* CaCoNiSi2 in I-4m2: PET-OMat-S (machine-learned potential) (remark: without LO-TO splitting) highest-frequency Γ mode without LO–TO splitting 360 cm-1
* TlBr₂I in No. 194: PBEsol (remark: without LO-TO splitting) highest-frequency Γ mode without LO–TO splitting 207 cm-1
* Na₂BaGeSSe₃ in No. 1: SevenNet-l3i5+D3(BJ) (machine-learned potential) (remark: without LO-TO splitting) highest-frequency Γ mode without LO–TO splitting 351 cm-1
* BiHgBaK in No. 216: PBEsol (remark: without LO-TO splitting) highest-frequency Γ mode without LO–TO splitting 119 cm-1
* CrSrLi₂O₄ in No. 121: PBEsol (remark: without LO-TO splitting) highest-frequency Γ mode without LO–TO splitting 714 cm-1
* AuRu₂Y₃ in No. 123: PET-OMat-S (machine-learned potential) (remark: without LO-TO splitting) highest-frequency Γ mode without LO–TO splitting 199 cm-1
* ordered Mg₀.₂Zn₀.₈S₀.₆Se₀.₄ in No. 160: MACE-MPA-0 (machine-learned potential) (remark: without LO-TO splitting) highest-frequency Γ mode without LO–TO splitting 356 cm-1
* In₅Cu₃Ag₂ in No. 156: PET-OMat-S (machine-learned potential) (remark: without LO-TO splitting) highest-frequency Γ mode without LO–TO splitting 224 cm-1